First-principles data

1. SrAg₂PbCl₆ (R3̄, No. 148), at 3 GPa: PET-OMat-S (machine-learned potential) volume 26.9 Å3/atom
2. Zr₅Sn₃O₁₆ (P1, No. 1): r²SCAN average distance d_avg from Sn to the 7 nearest atoms 2.144 Å